First-principles data

Q: What does hybrid DFT (HSE06) give for antifluorite Rb2Te (Fm-3m)?
A: The calculated E<sub>g</sub> is 2.66 eV.
When Rb2Te (phase not stated) is measured, the band gap is 3.3 eV.

Task: estimate the hybrid DFT (HSE06) result for Rb5As2Br2 (Cmce).
Answer: calculated E<sub>g</sub> 0.64 eV

Task: estimate the DD-r2SCANH with spin-orbit coupling result for silver zinc gallium selenide (AgZn<sub>2</sub>GaSe<sub>4</sub>) (I-42m).
Answer: calculated E<sub>g</sub> 2.08 eV

Task: estimate the hybrid DFT (HSE06) result for CaGe2B2O8 (Pnma).
Answer: calculated E<sub>g</sub> 6.06 eV

Task: estimate the QSGW result for Cd3SiO5 (P4/nmm).
Answer: calculated E<sub>g</sub> 4.22 eV

Q: What does hybrid DFT (HSE06) give for gallium niobium selenide (Ga<sub>15</sub>NbSe<sub>40</sub>) (P1)?
A: The calculated E<sub>g</sub> is 1.58 eV.

Task: estimate the HSE06 with spin-orbit coupling result for AgAsSe<sub>2</sub> (R-3m).
Answer: calculated E<sub>g</sub> 0.36 eV
When AgAsSe2 (rocksalt (B1), Fm-3m) is measured, the band gap is 0.9 eV.

Q: What does DFT (r2SCAN) give for B2 MgHg?
A: The calculated E<sub>g</sub> is 0.00 eV.
Experiment gives it a band gap of 0 eV (B2, CsCl type, a metal, no gap).